Computed values

## Si replacing Al at the coincidence heterointerface of RuAl(110) and the Ta-terminated (0001) face of WC-prototype TaN, one solute atom per 1.51 nm², matched at 6:10 surface cells, rotated by 24.7°, TaN strained by 1.6% and -0.5%
PBEsol results
remark: the same calculation in r2SCAN missed its lab check; an idealized interface, with no sites tried inside the TaN; the conductor would break within itself first
change in ideal work of separation per segregant atom, Rice-Wang thermodynamic model, segregant on the TaN fracture surface (negative if embrittling): 3.61 eV

## Ti substituting for Ru at the metastable form of the coincidence interface of RuAl(110) with O-terminated α-quartz SiO2(0001), one solute atom per 1.26 nm², matched at 10:6 surface cells, rotated by 0°, SiO2 strained by 1.1% and -1%
PBEsol results
remark: the same calculation in r2SCAN missed its lab check; an idealized interface, with no sites tried inside the SiO2; the partner has distorted; the clean interface may be only metastable; the interface was relaxed in a higher electronic state; the conductor would break within itself first; the fracture surfaces are metastable; the bare oxygen-rich face may have a lower form
change in ideal work of separation per segregant atom, Rice-Wang thermodynamic model, segregant on the RuAl fracture surface (negative if embrittling): 1.07 eV

## carbon impurity at the CSL Σ5 (310)[001] symmetric tilt boundary in fcc copper, one solute atom per 0.81 nm²
PBEsol results
remark: only its sign in r2SCAN was checked against measurements
Rice-Wang ΔW_sep per solute, most favorable free-surface site on either side of the fracture (< 0 embrittling): 0.02 eV

## Ru substituting for Si at the (112)[1-10] symmetric tilt grain boundary in C11b MoSi2, one solute atom per 0.82 nm²
RPBE results
remark: not checked against measurements
Rice-Wang ΔW_sep per solute, most favorable free-surface site on either side of the fracture (< 0 embrittling): 0.02 eV

## O in an interstitial site of the Σ3 (112)[1-10] symmetrical tilt boundary in CsCl-structured IrAl, one solute atom per 0.88 nm²
r2SCAN results
remark: not checked against measurements
Rice-Wang ΔW_sep per solute, most favorable free-surface site on either side of the fracture (< 0 embrittling): -1.93 eV
change in the Griffith work of interfacial separation due to the solute (most stable site on either fracture surface): -0.35 J/m^2
free-surface segregation energy ΔE_seg^FS in IrAl, relative to the solute on an interstitial bulk site, for the most stable site on either fracture surface (negative = segregation favored): -3.99 eV

## Cl substituting for Si at the coincidence interface of tetragonal MoSi2(110) with Ti-terminated TiN(111), one solute atom per 0.71 nm², matched at 4:9 surface cells, rotated by 0.1°, TiN strained by 0.9% and 0.6%
PBEsol results
remark: the same calculation in r2SCAN missed its lab check; an idealized interface, with no sites tried inside the TiN; the conductor would break within itself first
change in ideal work of separation per segregant atom, Rice-Wang thermodynamic model, segregant on the MoSi2 fracture surface (negative if embrittling): -2.69 eV

## O segregant at the Al-terminated Mo(110)/α-Al2O3(0001) coincidence interface, one solute atom per 0.77 nm², matched at 11:4 surface cells, rotated by 7.1°, Al2O3 strained by 2.4% and -3.9%
PBEsol results
remark: the same calculation in r2SCAN missed its lab check; an idealized interface, with no sites tried inside the Al2O3; the cell's two interfaces act on each other across the thin layer
Rice-Wang embrittlement energy per solute atom, signed negative for embrittlers and positive for cohesion enhancers, solute ending up on the Mo fracture surface: 0.11 eV

## interstitial H at the coincidence interface of B20 CoSi(001) with Ti(0001), one solute atom per 1.15 nm², matched at 6:15 surface cells, rotated by 0°, Ti strained by 3.4% and -0.5%
RPBE results
remark: the same calculation in r2SCAN missed its lab check; an idealized interface, with no sites tried inside the Ti; the partner has distorted; the interface was relaxed in a higher electronic state; the conductor would break within itself first
Rice-Wang embrittlement energy per solute atom, signed negative for embrittlers and positive for cohesion enhancers, solute ending up on the Ti fracture surface: -0.47 eV

## Mn segregated at the Σ3 (112)[1-10] symmetric tilt grain boundary in fcc Rh, one solute atom per 0.71 nm²
r2SCAN results
remark: only its sign was checked against measurements
Rice-Wang ΔW_sep per solute, most favorable free-surface site on either side of the fracture (< 0 embrittling): -0.35 eV
change in the Griffith work of interfacial separation due to the solute (most stable site on either fracture surface): -0.08 J/m^2

## Mg at the coincidence boundary between Cu (111) and Ti (0001), one solute atom per 0.66 nm², matched at 4:3 surface cells, rotated by 30°, Ti strained by -0.6% and -0.6%
RPBE results
remark: the same calculation in r2SCAN missed its lab check; an idealized interface, with no sites tried inside the Ti; the conductor would break within itself first
Rice-Wang embrittlement energy per solute atom, signed negative for embrittlers and positive for cohesion enhancers, solute ending up on the Cu fracture surface: -0.31 eV

## interstitial N at the coincidence interface of Al-terminated θ-CuAl2(001) with two sheets of graphene, one solute atom per 1.08 nm², matched at 3:20 surface cells, rotated by 15°, graphene strained by 3.5% and -0.4%
RPBE+D4 results
remark: the same calculation in r2SCAN missed its lab check; an idealized interface, with no sites tried inside the graphene
Rice–Wang ΔW_sep per solute atom (solute on the graphene fracture surface, < 0 if embrittling): 5.36 eV

## Cu segregated to the coincidence interface between Mo(110) and TiN(001), one solute atom per 0.84 nm², matched at 12:10 surface cells, rotated by 26.2°, TiN strained by -1.9% and -4.1%
r2SCAN results
remark: this method missed its lab check; an idealized interface, with no sites tried inside the TiN; the fracture surfaces are metastable
Rice-Wang embrittlement energy per solute atom, signed negative for embrittlers and positive for cohesion enhancers, solute ending up on the Mo fracture surface: -0.95 eV
change in work of separation per area for cleavage that leaves the solute on molybdenum: -0.18 J/m^2

## S_Cu substitutional defect at the (101) symmetric [010]-tilt grain boundary in θ-CuAl2, one solute atom per 0.92 nm²
RPBE results
remark: not checked against measurements; a lower structure of the clean boundary exists
Rice-Wang ΔW_sep per solute, most favorable free-surface site on either side of the fracture (< 0 embrittling): -1.69 eV

## interfacial nitrogen interstitial in coincidence-matched Al3Sc(111)/TiN(111) with the TiN slab terminated by Ti, one solute atom per 0.87 nm², matched at 1:4 surface cells, rotated by 0°, TiN strained by -3.4% and -3.4%
r2SCAN results
remark: this method missed its lab check; an idealized interface, with no sites tried inside the TiN; the conductor would break within itself first
change in ideal work of separation per segregant atom, Rice-Wang thermodynamic model, segregant on the Al3Sc fracture surface (negative if embrittling): 0.34 eV
change in Griffith work of interfacial separation due to the solute, per unit area, solute on the Al3Sc free surface after cleavage: 0.06 J/m^2

## Ta solute at the (20-21)[1-210] symmetrical tilt grain boundary in hcp Ru, one solute atom per 0.72 nm²
r2SCAN results
remark: only its sign was checked against measurements; the host has moments that may be an artifact
Rice-Wang ΔW_sep per solute, most favorable free-surface site on either side of the fracture (< 0 embrittling): 0.08 eV
change in the Griffith work of interfacial separation due to the solute (most stable site on either fracture surface): 0.02 J/m^2

## S_Al substitutional defect at the coincidence-site interface of RuAl(110) and cubic (3C) SiC(111) with Si termination, one solute atom per 1.64 nm², matched at 13:20 surface cells, rotated by 16.1°, SiC strained by 0.8% and -1.3%
r2SCAN results
remark: this method missed its lab check; an idealized interface, with no sites tried inside the SiC; the host has moments that may be an artifact; includes a transfer of charge that parted faces wouldn't have
change in ideal work of separation per segregant atom, Rice-Wang thermodynamic model, segregant on the SiC fracture surface (negative if embrittling): 0.35 eV
change in Griffith work of interfacial separation due to the solute, per unit area, solute on the SiC free surface after cleavage: 0.03 J/m^2

## Nb solute at the Σ19 (116)/[1-10] symmetrical tilt grain boundary of bcc Mo, one solute atom per 0.61 nm²
PBEsol results
remark: only its sign in r2SCAN was checked against measurements
Rice-Wang ΔW_sep per solute, most favorable free-surface site on either side of the fracture (< 0 embrittling): 0.26 eV

## Si at the coincidence boundary between Mo (110) and Ru (0001), one solute atom per 1.05 nm², matched at 15:16 surface cells, rotated by 24.7°, Ru strained by 3% and 0.9%
PBEsol results
remark: the same calculation in r2SCAN missed its lab check; an idealized interface, with no sites tried inside the Ru
Rice-Wang embrittlement energy per solute atom, signed negative for embrittlers and positive for cohesion enhancers, solute ending up on the Ru fracture surface: 0.05 eV

## S substituting for Si at the coincidence interface of tetragonal MoSi2(110) with bcc Ta(110), one solute atom per 1.06 nm², matched at 3:7 surface cells, rotated by 24.7°, Ta strained by 1.4% and -3.1%
RPBE results
remark: the same calculation in r2SCAN missed its lab check; an idealized interface, with no sites tried inside the Ta; the conductor would break within itself first
change in ideal work of separation per segregant atom, Rice-Wang thermodynamic model, segregant on the MoSi2 fracture surface (negative if embrittling): -1.50 eV

## Ta at the Rh(111)/α-quartz SiO2(0001) coincidence interface with O-terminated SiO2, one solute atom per 0.81 nm², matched at 13:4 surface cells, rotated by 13.9°, SiO2 strained by -1.5% and -1.5%
PBEsol results
remark: the same calculation in r2SCAN missed its lab check; an idealized interface, with no sites tried inside the SiO2; the fracture surfaces are metastable; the bare oxygen-rich face may have a lower form
Rice-Wang embrittlement energy per solute atom, signed negative for embrittlers and positive for cohesion enhancers, solute ending up on the Rh fracture surface: 1.61 eV

## H impurity at the coincidence-matched Cu(111)/Ta(110) (bcc) heterointerface, one solute atom per 0.78 nm², matched at 14:10 surface cells, rotated by 10.2°, Ta strained by 3.1% and -2.7%
RPBE results
remark: the same calculation in r2SCAN missed its lab check; an idealized interface, with no sites tried inside the Ta; the conductor would break within itself first
Rice-Wang embrittlement energy per solute atom, signed negative for embrittlers and positive for cohesion enhancers, solute ending up on the Ta fracture surface: -0.60 eV

## F at the Rh(111)/TiN(111) coincidence interface with Ti-terminated TiN, one solute atom per 1.00 nm², matched at 16:13 surface cells, rotated by 13.9°, TiN strained by -0.4% and -0.4%
RPBE results
remark: the same calculation in r2SCAN missed its lab check; an idealized interface, with no sites tried inside the TiN; the conductor would break within itself first
change in ideal work of separation per segregant atom, Rice-Wang thermodynamic model, segregant on the TiN fracture surface (negative if embrittling): -4.22 eV

## N at the coincidence interface of Rh(111) with N-terminated wurtzite AlN(000-1), one solute atom per 0.75 nm², matched at 4:3 surface cells, rotated by 30°, AlN strained by -0.1% and -0.1%
PBEsol results
remark: the same calculation in r2SCAN missed its lab check; an idealized interface, with no sites tried inside the AlN; includes a transfer of charge that parted faces wouldn't have
change in ideal work of separation per segregant atom, Rice-Wang thermodynamic model, segregant on the AlN fracture surface (negative if embrittling): -1.98 eV

## S in place of Si at the coincidence phase boundary where Si-terminated CoSi2(111) meets Si-terminated 3C-SiC(111), one solute atom per 1.10 nm², matched at 9:13 surface cells, rotated by 13.9°, SiC strained by 1.5% and 1.5%
r2SCAN results
remark: this method missed its lab check; an idealized interface, with no sites tried inside the SiC
change in ideal work of separation per segregant atom, Rice-Wang thermodynamic model, segregant on the CoSi2 fracture surface (negative if embrittling): -0.82 eV
change in Griffith work of interfacial separation due to the solute, per unit area, solute on the CoSi2 free surface after cleavage: -0.12 J/m^2